Zr3SnO8 [#1] was studied in DFT-HSE06, where its computed smallest direct gap equals 5.14 eV.